Mn1 Mo2 Se4 (space group C2/m) by r2SCAN+rVV10 => formation energy -0.7 eV/atom
Fe3 Ga4 Si1 (space group P-1) by r²SCAN => formation energy 0.0 eV/atom
CuZn2AlO4 (space group Fmm2), no spin by r²SCAN => formation energy -1.9 eV/atom
Sr2MnSi2O7 melilite by r²SCAN => formation energy -3.1 eV/atom
CaSn(BO3)2 (space group R-3) by r²SCAN => formation energy -2.6 eV/atom
orthorhombic tin(II) tungstate by HSE => formation energy -1.8 eV/atom [measured: SnWO4 (phase not stated): formation enthalpy -1163 kJ/mol (298 K)]
Al8 C7 Hf1 (space group R-3m) by r²SCAN => formation energy -0.3 eV/atom
Cu1 Ga1 Hg2 S4 (space group Pmn21) by r2SCANh => formation energy -0.5 eV/atom
Ta2CoB2 (space group Immm) by r²SCAN => formation energy -0.7 eV/atom
Al1 B1 Sc3 (space group Pm-3m) by r²SCAN => formation energy -0.3 eV/atom
Al1 F48 K8 Li8 Pb7 (space group C2) by PBE0 => formation energy -2.6 eV/atom
HfNbNi6 (space group P-6m2) by r²SCAN => formation energy -0.4 eV/atom
La2 N1 Sb1 (space group P4/nmm) by r2SCAN+rVV10 => formation energy -1.6 eV/atom
O7 Sc2 Ti2 (space group Fd-3m) by HSEsol => formation energy -3.5 eV/atom
TiCl (space group Fm-3m), no spin by r²SCAN => formation energy -0.3 eV/atom
BaHfSe3 (space group P-1) by r2SCAN+rVV10 => formation energy -1.9 eV/atom
Ag1 In1 Mg2 Se4 (space group Pmn21) by HSE => formation energy -1.0 eV/atom
zinc-blende titanium(IV) carbide by r²SCAN => formation energy -0.3 eV/atom [measured: TiC (NaCl type, Fm-3m): formation enthalpy -0.9566 eV/atom (293 K)]
Be2 F8 K2 Pb1 (space group R-3m) by r²SCAN => formation energy -3.2 eV/atom
Al3 Fe4 Si1 (space group C2/m) by r²SCAN => formation energy -0.2 eV/atom
chalcopyrite magnesium germanium diphosphide by r2SCANh => formation energy -0.4 eV/atom
Al1 Cu1 Ni1 (space group P-3m1) by r²SCAN => formation energy -0.4 eV/atom
Fe8 Ni1 (space group I4/mmm) by r²SCAN => formation energy 0.0 eV/atom
Zr2Ir (space group I4/mcm) by GGA-PBEsol => formation energy -0.7 eV/atom
Sr7SnW16O48 (space group Cm) by r2SCAN+U => formation energy -2.4 eV/atom
Sc2Ge3 (space group Immm) by r²SCAN => formation energy -0.7 eV/atom
Hf1 O32 Sn3 Sr24 (space group Pm-3m) by r2SCANh => formation energy -2.9 eV/atom
Hf7 Mo1 O32 Zn16 (space group C2/m) by r2SCANh => formation energy -2.4 eV/atom
Ca2Pt3O8 (space group R-3m) by HSE => formation energy -1.4 eV/atom
Cu32 Ga15 N1 Sc16 (space group Im-3m) by GGA-PBEsol => formation energy -0.3 eV/atom
Bi14 O24 S1 (space group Cm) by HSE => formation energy -1.2 eV/atom
Bi3 S6 Te1 (space group P-1) by r2SCAN+rVV10 => formation energy -0.3 eV/atom